Calculated properties

r2SCAN on HSE06 geometries run on m-hafnium oxide, nickel interstitial (Ni_{i}), charge -1, spin 1/2, about C1 symmetry, nucleus: Hf with 7 O at 2.04 to 2.29 Å, 4.24 Å from the atom with the most spin (remark: hardly checked against measurements for such a metal; this charge is never the stable one; the orbital term is left out, and may be large; the isotropic part lacks core polarization) finished: ¹⁷⁷Hf Fermi contact hyperfine interaction = 43.6 MHz, ¹⁷⁷Hf anisotropic hyperfine parameter b (A∥ = a + 2b) = 0.97 MHz